Crystal & Space group & Case & Functional & Remark & Result \\
\hline
gallium phosphide GaP & - & S(P), 1E20 defects/cc, defect charge +1, free-carrier scattering off & PBEsol (partly with r2SCAN force constants) + T-matrix and Boltzmann transport & the same calculation in r2SCAN missed its lab check on dopants that give free carriers & mean phonon-defect scattering rate from the mass change alone (0.5 THz) 2.7e-06 ns⁻¹; mean phonon-defect scattering rate from the mass change alone (1 THz) 4.7e-05 ns⁻¹; mean phonon-defect scattering rate from the mass change alone (1.5 THz) 0.00029 ns⁻¹; mean phonon-defect scattering rate from the mass change alone (2 THz) 0.0014 ns⁻¹; mean phonon-defect scattering rate from the mass change alone (3 THz) 0.011 ns⁻¹ \\
aluminum nitride AlN & - & P(N), 1 × 10²⁰ neutral defects per cubic centimeter & HSE06 (partly with r2SCAN force constants) + T-matrix and Boltzmann transport & the same calculation in r2SCAN missed its lab check & mean phonon-defect scattering rate from the mass change alone (2 THz) 0.047 ns⁻¹; mean phonon-defect scattering rate from the mass change alone (3 THz) 0.25 ns⁻¹; mean phonon-defect scattering rate from the mass change alone (4 THz) 0.90 ns⁻¹; mean phonon-defect scattering rate from the mass change alone (6 THz) 7.1 ns⁻¹; mean phonon-defect scattering rate from the mass change alone (8 THz) 20 ns⁻¹; mean phonon-defect scattering rate from the mass change alone (12 THz) 12 ns⁻¹ \\
cubic BP & - & Sn(B), 1E20 defects/cc, defect charge +1, free-carrier scattering off & r2SCAN + T-matrix and Boltzmann transport & this method missed its lab check on dopants that give free carriers & mean phonon-defect scattering rate from the mass change alone (1.5 THz) 0.51 ns⁻¹; mean phonon-defect scattering rate from the mass change alone (2 THz) 2.0 ns⁻¹; mean phonon-defect scattering rate from the mass change alone (3 THz) 20 ns⁻¹; mean phonon-defect scattering rate from the mass change alone (4 THz) 270 ns⁻¹; mean phonon-defect scattering rate from the mass change alone (6 THz) 130 ns⁻¹; mean phonon-defect scattering rate from the mass change alone (8 THz) 76 ns⁻¹ \\
rutile GeO₂ & - & N(O), uncharged, spin moment 1 μ_B per defect, 1e20 defects per cm³ & HSE06 (partly with r2SCAN force constants) + T-matrix and Boltzmann transport & the same calculation in r2SCAN missed its lab check; leaves out scattering by the defect's spin or reorientation & mean phonon-defect scattering rate from the mass change alone (1.5 THz) 0.00011 ns⁻¹; mean phonon-defect scattering rate from the mass change alone (2 THz) 0.00034 ns⁻¹; mean phonon-defect scattering rate from the mass change alone (3 THz) 0.0016 ns⁻¹; mean phonon-defect scattering rate from the mass change alone (4 THz) 0.0043 ns⁻¹; mean phonon-defect scattering rate from the mass change alone (6 THz) 0.027 ns⁻¹; mean phonon-defect scattering rate from the mass change alone (8 THz) 0.21 ns⁻¹ \\
indium phosphide InP & - & Al(In), 1 × 10²⁰ neutral defects per cubic centimeter & PBEsol (partly with r2SCAN force constants) + T-matrix and Boltzmann transport & the same calculation in r2SCAN missed its lab check & mean phonon-defect scattering rate from the mass change alone (0.5 THz) 0.033 ns⁻¹; mean phonon-defect scattering rate from the mass change alone (1 THz) 0.62 ns⁻¹; mean phonon-defect scattering rate from the mass change alone (1.5 THz) 4.6 ns⁻¹; mean phonon-defect scattering rate from the mass change alone (2 THz) 26 ns⁻¹; mean phonon-defect scattering rate from the mass change alone (3 THz) 120 ns⁻¹ \\
monoclinic Ga₂O₃ & - & N(O), O site (CN = 3, 2 tetrahedral Ga neighbors), Q = +1, N off-site after relaxation, w/o free-carrier scattering, defect conc. 1E20/cm3 & PBEsol (partly with r2SCAN force constants) + T-matrix and Boltzmann transport & the same calculation in r2SCAN missed its lab check on dopants that give free carriers; the longest shear waves are probably too slow & mean phonon-defect scattering rate from the mass change alone (1 THz) 6.8e-05 ns⁻¹ \\
Si & - & Au(Si), 1E20 defects/cc, defect charge +1, free-carrier scattering off & PBEsol (partly with r2SCAN force constants) + T-matrix and Boltzmann transport & the same calculation in r2SCAN missed its lab check on dopants that give free carriers; rough, as its electronic state depends on the k-points; the force constants are rough; sensitive to a small gap between the defect's levels & mean phonon-defect scattering rate from the mass change alone (1 THz) 1.7 ns⁻¹; mean phonon-defect scattering rate from the mass change alone (1.5 THz) 19 ns⁻¹; mean phonon-defect scattering rate from the mass change alone (2 THz) 370 ns⁻¹; mean phonon-defect scattering rate from the mass change alone (3 THz) 75 ns⁻¹; mean phonon-defect scattering rate from the mass change alone (4 THz) 50 ns⁻¹; mean phonon-defect scattering rate from the mass change alone (6 THz) 60 ns⁻¹ \\
bixbyite In₂O₃ & No. 206 & Be(In), Be displaced from the C2 In site on relaxation, q = -1, without phonon-carrier scattering, 1×10²⁰ defects/cm³ & PBEsol (partly with r2SCAN force constants) + T-matrix and Boltzmann transport & the same calculation in r2SCAN missed its lab check on dopants that give free carriers & mean phonon-defect scattering rate from the mass change alone (0.5 THz) 0.014 ns⁻¹; mean phonon-defect scattering rate from the mass change alone (1 THz) 0.21 ns⁻¹; mean phonon-defect scattering rate from the mass change alone (1.5 THz) 0.95 ns⁻¹; mean phonon-defect scattering rate from the mass change alone (2 THz) 2.7 ns⁻¹; mean phonon-defect scattering rate from the mass change alone (3 THz) 11 ns⁻¹; mean phonon-defect scattering rate from the mass change alone (4 THz) 34 ns⁻¹ \\